1. Si(100)-(2×1), with one F on each dimer atom, etch step (*Ge)2SiF2 + F(g) → (*Ge)SiF3 + *Ge• (F• breaking the Si-Ge back bond, from the Si side; once the site has reacted with 1 F2; Ge in place of three of the site's Si neighbours), 1.18 nm² cell: r²SCAN+rVV10 (remark: this method missed its lab check on barriers; a barrierless path may exist; its electronic state is in doubt; semilocal DFT tends to lower or remove radicals' barriers; the path was followed in a higher electronic state; the saddle covers only a later part of the step) activation barrier (from the start of the path) 0.03 eV, transition-state energy (relative to the separated reactants) -3.55 eV
2. a-SiO₂ surface, OH coverage 4.1 nm⁻², etch step (*O)2Si(OH)2 + HF(g) → (*O)2SiF(OH) + H2O(g) (HF replacing OH), initial first coordination shell of one Si: four O neighbors at 1.60, 1.63, 1.64, 1.64 Å, in-plane cell area 1.45 nm²: ωB97M-V//r²SCAN+rVV10 with a CCSD(T) cluster correction (remark: r2SCAN+rVV10 missed its lab check on barriers; one patch of a glass that a learned potential made; one site of one small amorphous model; the surface is metastable, as it has a lower form) activation barrier (from the adsorbed state) 1.01 eV, transition-state energy (relative to the separated reactants) 0.49 eV, reverse barrier (from the adsorbed products) 0.86 eV